DFT results

C migration (inward) at Al3Ti(110) (Al termination), 1.4 C/nm², most stable surface site → most stable subsurface site within the top 2.15 Å | rev-vdW-DF2 (remark: not checked against measurements) | attempt frequency at 300 °C: 7.7e+12 s⁻¹
cubic boron nitride (F-43m, #216), point defect H_i, charge 0, spin 1/2, about C3v symmetry, nucleus: N with 4 B at 1.51 to 1.57 Å, 1.51 Å from the atom with the most spin, mean of 3 alike | HSE06 | atomic p spin population ρp (PAW sphere): -0.002 electrons
orthorhombic titanium disilicide (Fddd, #70), point defect Cr_Si, cell axes in order of increasing length a, b, c | r2SCAN (remark: not checked against measurements; it's magnetic in only some functionals) | formation energy above that of the most favorable Cr site, at the Ti-rich extreme where the formation energy of a native defect falls to zero: 0.00 eV | formation energy above that of the most favorable Cr site, at the Si-rich extreme where the formation energy of a native defect falls to zero: 5.22 eV | formation energy relative to the most stable Cr site, at the midpoint of the chemical potential range: 2.48 eV
gas-phase reaction CF → C + F | a collision-limit estimate on CCSD(T)//PBE0-D3(BJ) (remark: not checked against measurements) | log10 of an upper bound on the high-pressure rate constant in s⁻¹ at 200 °C: -43.9 | log10 of an upper bound on the high-pressure rate constant in s⁻¹ at 300 °C: -33.5 | log10 of an upper bound on the high-pressure rate constant in s⁻¹ at 400 °C: -26.2
Fe on W's site beside a vacancy of S in free-standing monolayer 2H-WS2 | rev-vdW-DF2 (remark: its spin or shape changed in this method; such values missed their lab check) | trap level Et − Ev (+1/0): 0.02 eV | trap depth Ec − Et (+1/0): 1.84 eV | ε(+1/0) vs. vacuum: -5.91 eV
monoclinic gallium sesquioxide, C_O-C_O, charge +2, on the O site with 3 Ga at 1.84 to 1.94 Å, atom: C with 1 C at 1.25 Å and 1 Ga at 2.01 Å, part of the defect | HSE06 ΔSCF on r2SCAN geometries (remark: such values missed their lab check) | C 1s core-level binding energy shift relative to interstitial C in charge state +4: -7.22 eV
wurtzite GaN co-doped with Mg (33.3% of cation sites) and Nb (16.7% of cation sites), zero pressure, one Ga24Mg16Nb8N48 SQS | r2SCAN (remark: the same calculation in r2SCAN+rVV10 missed its lab check) | high-frequency relative permittivity ε∞ perpendicular to c: 5.78 | extraordinary component of the high-frequency dielectric tensor, E ∥ c: 6.07
amorphous In-Ga-Zn-O (In:Ga:Zn = 5:1:3), O atom (of those within 4 Å) whose 1s level changes most at interstitial H (charge -1) | LAK ΔSCF on r2SCAN geometries (remark: not checked against measurements; a learned potential made the glass; without the cell's charged background, about 0.2 eV higher per unit of positive charge; some sites include a lasting rearrangement of the glass; most sites probably have a lower form) | mean O 1s core-level binding-energy shift over 16 sites (relative to the O mean in the defect-free film): -0.47 eV | O 1s chemical shift with respect to the average O 1s binding energy in the defect-free film, lowest of 16 sites: -0.94 eV | highest of 16 site-resolved oxygen 1s binding-energy shifts, with the oxygen mean in the defect-free film taken as zero: 0.41 eV | O 1s core-level shift (CLS) from the mean O 1s binding energy of the defect-free film, averaged over the 3 sites with 2 In and 2 Zn nearest neighbours: -0.52 eV | average O 1s binding energy shift of the 3 O atoms coordinated by 4 In, with respect to the O average in the defect-free film: -0.33 eV
gaseous SnMe3(NH2)⁻, doublet, anion of: amidotrimethyltin | ωB97X-D3(BJ) (remark: the ion is at best metastable) | ZPE: 3.517 eV
β-Si3N4(0001) with 6.0 F and 6.0 NH per nm², reaction Si* + F* + HNMe2(g) → Si(NMe2)* + HF(g) at a top Si atom (originally bonded to 3 N and 1 F), 1.50 nm² cell | rev-vdW-DF2//r2SCAN+rVV10 (remark: not checked against measurements) | ΔE_uptake of the ligand: 0.92 eV
InGaZnO4 in the amorphous phase, O atom (neighbours Ga at 1.80 Å (which has 4 O), Ga at 1.92 Å (5 O), In at 2.05 Å (6 O); 3.41 Å from the defect) at an O vacancy (charge +2; the missing O was bonded to 2 Ga and 1 Zn; nearest metals Ga at 2.3 Å, Zn at 2.6 Å, Ga at 3.0 Å, Ga at 3.4 Å and Zn at 3.4 Å) | LAK with a full core hole on r2SCAN geometries (remark: such values missed their lab check; a learned potential made the glass) | change in oxygen K-edge X-ray absorption onset energy from that of the same atom without the defect: -0.16 eV | shift of the intensity-weighted mean energy of the O K-edge absorption vs. the same atom with the defect absent: 0.02 eV
α-quartz SiO2 (P3221), F on O's site next to F on O's site, charge 0, atom: F with 1 Si at 1.60 Å, part of the defect | r2SCAN ΔSCF (remark: such values missed their lab check, which had only other elements) | F 1s core-level binding energy shift relative to substitutional F on the O site in charge state +1: -4.51 eV | initial-state F 1s binding-energy shift with respect to the F_O defect with charge +1: -4.39 eV | core-hole screening contribution to the F 1s binding-energy shift with respect to substitutional F_O with charge +1: -0.12 eV
the reaction MoCp2* → Mo(Cp)* + (Cp)* on Mo(111) | optB88-vdW//rev-vdW-DF2 (remark: the same calculation in rev-vdW-DF2 missed its lab check) | transition-state energy relative to the adsorbed reactant: 0.55 eV
Si(OEt)4 adsorbed on Si(100)-(2×1), with one Cl on each dimer atom, coverage 0.85 per nm², intact | r2SCAN+rVV10 (remark: not checked against measurements) | binding energy to the surface (negative if bound): -0.58 eV
pseudomorphic Al/Rh(100) | r2SCAN+rVV10 | pseudomorphic strain of the layer relative to its own face-centred cubic (100) plane (positive when stretched): -5.0 %
single Fe atom on freestanding pristine monolayer 1H-WSe2 | HSE06+rVV10 on r2SCAN+rVV10 geometries (remark: the same calculation in r2SCAN+rVV10 missed its lab check; the saddle is unconfirmed) | relative energy of the permeation transition state (reference: isolated atom): 0.09 eV
V_O in amorphous Ga-Zn-O (Ga:Zn = 1:5 at. ratio), sample #4 (150 atoms), Fermi level at the CBM, relative to ½O2 | HSE06 (remark: a learned potential made the glass; not checked against measurements) | formation energy at the most stable site in charge state +2: 3.09 eV | formation energy at the most stable site in charge state 0: 2.86 eV
amorphous HfO2 surface with an OH density of 6.7 nm⁻², benzotriazole adsorbed, A = 1.19 nm² per cell | optB88-vdW//r2SCAN+rVV10 (remark: not checked against measurements; one patch of a glass that a learned potential made) | molecular adsorption energy, E(surface + molecule) − E(surface) − E(molecule): -1.62 eV
Si2H6* decomposition to SiH3SiH2* and H* on the (0001) face of ruthenium carrying 1.9 acetylacetonate groups per square nanometer, 1.59 nm² cell, acac: acetylacetonate | optB88-vdW//rev-vdW-DF2 (remark: not checked against measurements; an adsorbate has partly split; it may split as it lands; an adsorbed state may be short-lived) | ΔrE for separately adsorbed species: -0.11 eV
gaseous Mo(NtBu)2H⁻, triplet, anion of: bis(tert-butylimido)hydridomolybdenum | PBE0-D3(BJ)//ωB97X-D3(BJ) (remark: the singlet is spin-contaminated, so the true gap may differ much; a ground state's spin is unsure) | triplet-to-singlet electronic energy change: 0.18 eV
regular In-O bond near the a-Al2O3/a-InGaZn4O7 interface, 2.0 Å into the amorphous InGaZn4O7 from interface 2, total charge 0, reaction: among the atoms of In-O + HF, a step that breaks In-O, Zn-F, Zn-O, Zn-O, O-H and Al-O and forms In-F, Zn-O, Zn-O, Zn-F, O-Al, Al-O and O-H | HISS + transition-state theory with a kT/h prefactor (remark: one path at one site in one model; a more direct path may be much lower; not checked against measurements) | order of magnitude, log10(k/s⁻¹), of the forward rate with zero-point vibrational energy correction at 125 °C: 5.3 | order of magnitude, log10(k/s⁻¹), of the forward rate with zero-point vibrational energy correction at 400 °C: 8.6 | log10 of the ZPE-corrected reverse rate constant in s⁻¹ at 125 °C: -4.7 | log10 of the ZPE-corrected reverse rate constant in s⁻¹ at 400 °C: 2.7
adsorbed TaI5 + adsorbed Si → adsorbed TaI4 + adsorbed SiI on Si-terminated TaSi2(10-12) | harmonic transition-state theory on r2SCAN+rVV10//rev-vdW-DF2 (remark: the same calculation in rev-vdW-DF2 missed its lab check on barriers; a lower path, on which other bonds change too, may exist; the barrier may be far too high, as the path may not begin at the reactant's lowest pose) | log10 of the site-normalized forward rate constant in s⁻¹ at unit coverages, 200 °C: 2.9 | log10 of the site-normalized forward rate constant in s⁻¹ at unit coverages, 300 °C: 4.7 | log10 of the site-normalized forward rate constant in s⁻¹ at unit coverages, 400 °C: 5.9 | log10(k_rev/s⁻¹) at 300 °C, per site at unit coverages: -6.1
vacancy-compensated Sc-doped Pca2₁ ZrO2, Sc on 6.25% of cation sites and vacancies on 1.56% of O sites, (001) layer under equibiaxial strain of -2%, one Zr30Sc2O63 special quasi-random cell, domain-wall-free polarization reversal through the tetragonal phase | r2SCAN+rVV10 | volume per cation at the transition state: 32.95 Å³ | computed E_gap (at the transition state): 4.23 eV
gaseous IrO2I2, name: diiododioxoiridium | ωB97M-V//ωB97X-D3(BJ) | O 2p character of the orbital vacated on vertical ionization: 50 % | Ir 5d character of the orbital vacated on vertical ionization: 40 % | I 5p character of the orbital vacated on vertical ionization: 9 % | RMS radius of the orbital vacated by vertical ionization: 1.7 Å